At the DFT-r2SCAN level, Pd2AgZn9 [#123] shows a Re(ε) at 633 nm of -14 and an imaginary part of the dielectric constant at a wavelength of 633 nm of 15.

According to DFT-r2SCAN, the 119Sn nuclear gamma resonance (NGR) spectrum of La4Ir2Sn [#63] has a Sn isomer shift relative to CaSnO3 or SnO2 of 2.00 mm/s, a Sn quadrupole splitting of 0.92 mm/s, an EFG V_zz (Sn) of -10.8 ×10²¹ V/m² and a η_Q(Sn) of 0.41.

According to DFT-r2SCAN, LiPbPuO5 [C2/c] has a V/N of 15.2 A^3/atom.

According to r²SCAN+rVV10, Ba6In2NF [Fm-3m] has a distance between the nearest barium and nitrogen atoms of 2.68 Å, a distance between the nearest barium and fluorine atoms of 2.86 Å and a distance between the nearest barium and indium atoms of 3.92 Å.

According to DFT-r2SCAN, La2Au3Ga5 [#72] has a (ρλ)_max (worst transport axis) of 22.6 ×10⁻¹⁶ Ω m².

At the r²SCAN + spin-orbit coupling level, Ga2GeSe6 [#15] shows a spin splitting ΔE_VB of 0.00 meV, a linear-in-k valence-band spin-splitting parameter of 0.00 eV Å, a conduction-electron spin splitting of 0.00 meV and a linear spin-splitting coefficient of the conduction band of 0.00 eV Å.

At the DFT-r2SCAN level, Ti4IrN2 [#63] shows a N(E_F) of 0.39 per eV per atom.

At the r²SCAN+rVV10 level, C16H19NO [#2] shows a per-atom electron population of the occupied C(2p) states of 2.9, a centroid of the occupied C 2p PDOS (E_VBM = 0) of -4.91 eV, a per-atom electron population of the occupied H(1s) states of 0.7, a centroid of the occupied H 1s PDOS (E_VBM = 0) of -5.49 eV, a per-atom electron population of the occupied O(2p) states of 4.7 and a centroid of the occupied O 2p PDOS (E_VBM = 0) of -3.29 eV.